Calculated properties

## (01-12) surface of InF3, ligand transfer F* + SiBr4 → Br* + SiFBr3, which hands Br to a top In atom (originally bonded to 6 F), 1.17 nm² cell
rev-vdW-DF2//r²SCAN+rVV10 results
remark: r2SCAN+rVV10 missed its lab check on barriers
reaction barrier with respect to the adsorbed reactant: 0.28 eV
energy of the transition state relative to the isolated reactants: -0.09 eV
activation energy of the reverse reaction, measured from the adsorbed products: 1.03 eV

## the aqueous cleavage of the B-O bond of B(OH)2-OSi(OH)3 (a cluster model of borosilicate glass) by water, 6 further explicit waters, in pure water, associative path
ωB97M-V/C-PCM//B3LYP-D4 results
remark: this method missed its lab check
relative Gibbs energy of the post-reaction complex (25 °C, separated reactants as zero): 11.9 kJ/mol

## Ni3Si in Pm-3m, randomly placed Si vacancies, 5.8 per 100 lattice sites, or 23% of the Si sites, begun with parallel moments
GGA-PBEsol results
DOS at E_F: 0.97 states/(eV atom)

## diffusion of the interstitial H along the coincidence interface of Pnma NiSi(010) with two sheets of graphene, matched at 4:21 surface cells, rotated by 12.6°, graphene strained by 2.4% and 1%
rev-vdW-DF2 results
remark: the same calculation in r2SCAN missed its lab check; an idealized interface
activation energy for migration along [100]: 0.74 eV
activation energy for migration along [00-1]: 0.74 eV
lowest-direction migration energy relative to bulk: 0.49 eV
migration barrier in the easiest direction minus the bulk's, plus the segregation energy: -0.98 eV

## pristine (10-10) face of AlN, ordered monolayer of the phosphonic acid C11H25O3P (R-PO(OH)2 → RPO3H* + H*, R = undecyl, H* on a surface anion), 3.24 molecules per nm², 1 per cell
rev-vdW-DF2 results
remark: protons moved, so the layer isn't quite the equation's product
number of gauche defects in the tails: 0 per cell
mean molecule–substrate bond count: 2 per molecule
mean bond length between adsorbate O and surface Al: 1.76 Å

## N2 adsorbed on Al/Cu-terminated η2-CuAl(001) (axes b < c < a)
RPBE//rev-vdW-DF2 results
remark: the same calculation in rev-vdW-DF2 missed its lab check
adsorption energy E_ads (negative = bound): 0.11 eV
reaction energy of formation from gaseous NH3 and gaseous H2: 1.72 eV

## monoclinic HfO2, oxygen vacancy defect adjacent to zirconium at the hafnium position, charge -1, spin 1/2, on the O site with 4 Hf at a mean 2.20 Å, about C1 symmetry, nucleus: Hf with 6 O at 2.05 to 2.25 Å, 3.36 Å from the atom with the most spin
r²SCAN on HSE06 geometries results
remark: hardly checked against measurements for such a metal; the orbital term is left out, and may be large; the isotropic part lacks core polarization
A_iso(¹⁷⁷Hf): 43.8 MHz
¹⁷⁷Hf dipolar HFC A_dip (A∥ = A_iso + 2A_dip): 4.08 MHz

## La-decorated O vacancy (2 La for 2 adjacent Hf) near the interface of m-HfO2(001) on a-SiO2, 0.7 Å into the monoclinic HfO2 from interface 1
HISS results
remark: one site in one model; involves a charge at which the stack's own anions bond to each other; the same calculation in HSE06 missed its lab check
(+2/0) charge transition level above the VBM of monoclinic HfO2: 1.00 eV

## α-Al2O3 in R-3c, Mg on Al's site next to Y on Al's site, charge 0, spin 1/2, about C1 symmetry, nucleus: O with 2 Al at 1.85 to 1.92 Å, 1 Mg at 2.00 Å and 1 Y at 2.11 Å, 2.22 Å from the atom with the most spin
r²SCAN on HSE06 geometries results
oxygen-17 quadrupole coupling constant (QCC): -4.52 MHz
Voronoi atomic spin population ρ: 0.287 electrons

## CaO (calcium oxide) in Fm-3m, #225, (211) cleavage, with a stepped cut in a cell of 6.78 × 8.30 Å
HSE06 on r²SCAN geometries results
remark: not checked against measurements
work of cleavage into two relaxed surfaces with the energetically most favourable structure found at the r2SCAN level: 3.25 J/m^2

## amorphous indium-gallium oxide (1:5 In:Ga), Ga atom (bonded to 5 O at 1.90 to 2.02 Å), defect-free, quenched sample 5
HSE06 on r²SCAN geometries results
remark: such values missed their lab check; a learned potential made the glass
gallium-71 quadrupolar coupling C_Q: 14.8 MHz

## uncovered (0001) face of cobalt, surface Co atom (bonded to 9 Co, and to 2 C of the adsorbate; 0.1 Å above the adsorbate-free surface's top heavy atom; one of 3 alike) beside intact adsorbed thiophene, coverage 1.19 per nm²
RPBE ΔSCF on r²SCAN+rVV10 geometries results
remark: its lab check passed, but had no case like this; at best metastable, as a reacted form is lower; about the mean of a spin-split line
Co 2p3/2 binding energy shift relative to the substrate peak: -0.06 eV

## zero-bias MIM junction of FE Hf0.5Zr0.5O2(001) (Pca2_1) with Mo(110) on both sides, 8 cation planes thick, ordered alloy, bcc Mo strained to fit the film, abrupt single-domain model, polarization counted from cubic fluorite, with V in place of all the outermost cations and 1/2 O added for each outermost cation at its top interface, at the top electrode
PBEsol with a finer k-mesh on r²SCAN+rVV10 geometries results
remark: the same calculation in r2SCAN+rVV10 missed its lab check; sensitive to spin; includes any change in the interface's bonding
change in the interfacial barrier E_C − E_F on ferroelectric switching (P away from minus toward the electrode): -0.10 eV

## GaN in the flat-layer P6_3/mmc-type hexagonal structure (planarity imposed), with Li on 12.5% and Si on 25% of cation sites, stress-free, one quasi-random Ga30Si12Li6N48 cell
GGA-PBEsol results
remark: not checked against measurements
energy relative to the wurtzite phase: 378.2 meV per formula unit

## CHCHCHCHCCHCH* + O* → CHCHCCHCHCHC* + OH* on Rh(100)
rev-vdW-DF2 results
remark: this method missed its lab check
ΔE‡ from the separately adsorbed reactants: 0.85 eV

## interstitial O near the interface of SiO2 on Si0.75Ge0.25(110) strained to Si, 9.2 Å into the Si0.75Ge0.25 from interface 2, bonded to 2 Si at charge 0
TASK results
remark: one site in one model; shallow levels aren't counted
charge state stable throughout the band gap of Si0.75Ge0.25: 0.00 e

## (001)-oriented monoclinic WO3 with a bare surface, band of the symmetric Hf-Cl stretch of Cl bonded to Hf (one mode per cell) at the reacting site after the step HfCl4 → HfCl3* + Cl*, 1.1 nm² cell
rev-vdW-DF2 results
remark: not checked against measurements; the product may have lower forms; less sure, as it couples to atoms that were held
out-of-plane IR intensity per cell: 28 km/mol

## clean Ir(111) single-crystal surface, ordered monolayer of the thiol C11H24S (R-SH → RS* + ½ H2, R = undecyl), 5.24 molecules per nm², 1 per cell
BEEF-vdW on rev-vdW-DF2 geometries results
remark: this kind of calculation missed its lab check; such changes were mostly too negative
work function difference (coated minus uncoated): -2.20 eV

## InSb (F-43m) with Si on 3.12% of the In sites (4.5×10²⁰ cm⁻³), periodic array of neutral dopants, at the undoped r2SCAN+rVV10 lattice, site symmetry -43m
r²SCAN results
remark: not checked against measurements
avg. NN bond length at the Si atom: 2.650 Å
displacement of the Si atom from its ideal lattice site: 0.00 Å
average nearest-neighbor distance of the replaced atom in the undoped crystal: 2.824 Å

## beta-Ga2O3, manganese at the gallium position, octahedral Ga site, neutral, 4 unpaired electrons, 1e20 defects/cm³
HSE06 (partly with r²SCAN force constants) + T-matrix and Boltzmann transport results
remark: the same calculation in r2SCAN missed its lab check; leaves out scattering by the defect's spin or reorientation
mean phonon relaxation rate due to defect scattering at 1.5 THz: 1.6 ns⁻¹
mean phonon relaxation rate due to defect scattering at 2 THz: 5.6 ns⁻¹
mean phonon relaxation rate due to defect scattering at 3 THz: 13 ns⁻¹
mean phonon relaxation rate due to defect scattering at 4 THz: 20 ns⁻¹
mean phonon relaxation rate due to defect scattering at 6 THz: 24 ns⁻¹

## (10-14) surface of MnCl2, reaction Mn* + Cl* + HNMe2(g) → Mn(NMe2)* + HCl(g) at a top Mn atom (originally bonded to 5 Cl), 1.58 nm² cell
HSE06-D3(BJ)//r²SCAN+rVV10 results
remark: not checked against measurements
energy of reaction for ligand uptake: 1.06 eV

## InAlP2 (indium aluminum phosphide) in P-4m2, #115, silicon interstitial, with the pure elements as reservoirs
HSE06 results
remark: a lower state may be missing; the guest may have taken a host atom's site; not checked against measurements
defect formation energy at the valence band maximum (q = +4): 1.05 eV

## diamond cubic Si in Fd-3m, N on Si's site next to interstitial Ni, net spin 1 μB at charge 0 and 0 μB at charge -1
HISS results
ΔQ (0/-1): 1.66 amu^½ Å
maximum ionic displacement between the 0 and -1 charge states: 0.11 Å

## Ti₁ on 1.5% biaxially strained (tensile) monolayer WSe2
r²SCAN+rVV10 results
remark: this method missed its lab check on metal adatoms
adatom adsorption energy, E_ads = E(slab+atom) − E(slab) − E(atom): -1.601 eV

## uncovered (111) face of gold, band of the antisymmetric N-C stretch of CH3 bonded to N (mixed with the rock of CH3 bonded to N; one mode per cell) at the reacting site after the step SiMe3(NMe2) → SiMe3* + NMe2*, 1.2 nm² cell
GGA-PBEsol results
remark: not checked against measurements; the real surface's full reconstruction is left out; the product may have lower forms
out-of-plane IR intensity per cell: 0.0 km/mol

## rutile SnO2 in P42/mnm, #136, beryllium at the tin position, charge -2, Be relaxed off the site
GGA-PBEsol results
on-site force constant of Be along the softest direction: 3.6 eV/Å²
on-site force constant of Be along the intermediate principal axis: 12.4 eV/Å²
largest eigenvalue of the on-site force-constant matrix of Be: 12.8 eV/Å²

## the reaction Mo(C6H6)2* → Mo(cyclo[CCHCHCHCHCH])(C6H6)* + H* on Si-terminated tetragonal MoSi2(112)
harmonic transition-state theory on r²SCAN+rVV10//rev-vdW-DF2 results
remark: the same calculation in rev-vdW-DF2 missed its lab check on barriers; the barrier may be too low, as DFT didn't follow the whole path; the barrier may be far too high, as the top wasn't joined to the reactant; no saddle, as the path falls straight to the products
log10(k_f/s⁻¹) at 200 °C: 8.8
log10(k_f/s⁻¹) at 300 °C: 9.5
log10(k_f/s⁻¹) at 400 °C: 10.0
log10 k_b (s⁻¹ per site, unit coverages) at 300 °C: -12.1

## Si3N4(0001) (β phase) covered by NH2 at 6.0 per nm² and NH at 6.0 per nm², etch step (*N)HfF3 + HCl(g) → *NH + HfClF3(g) (HCl breaking the last Hf-N back bond; once the site has reacted with 2 HF; Hf in place of the reacting Si atom; the site also has a dative bond to *NH2), 1.50 nm² cell
ωB97M-V//r²SCAN+rVV10 results
remark: not checked against measurements; a proton is already shared or passed in the adsorbed state
adsorption energy of the unreacted molecule (negative = exothermic): -1.02 eV

## gaseous MoH2F4
ωB97X-D3(BJ) results
remark: a species has a lower, rearranged form
electric dipole moment: 1.36 D

## Hf in P63/mmc, B migration by the interstitial mechanism
r²SCAN+rVV10 on rescaled r²SCAN geometries results
remark: the same calculation in r2SCAN missed its lab check on diffusivities
activation energy for migration in the (001) plane neglecting zero-point energy: 2.15 eV
diffusion barrier in the (001) plane with r2SCAN zero-point correction: 2.11 eV

## amorphous In-Ga-Zn oxide (In:Ga:Zn = 1:3:6), Zn atom (bonded to 4 O at 1.94 to 2.02 Å), defect-free, quenched sample 5
HSE06 on r²SCAN geometries results
remark: such values missed their lab check; a learned potential made the glass
C_Q(⁶⁷Zn): 18.6 MHz

## gas-phase reaction Ta(CH3O)2(CH3)Cl2 + CH3OH → Ta(CH3O)3Cl2 + CH4
transition-state theory with Eckart tunneling on PW6B95-D3(BJ)//ωB97X-D3(BJ) results
remark: the same calculation in ωB97M-V missed its lab check on rates
log10 k_HPL at 100 °C (k in cm³/molecule/s): -16.3
log10 k_HPL at 200 °C (k in cm³/molecule/s): -16.1
log10 k_HPL at 300 °C (k in cm³/molecule/s): -15.9
log10 k_HPL at 400 °C (k in cm³/molecule/s): -15.7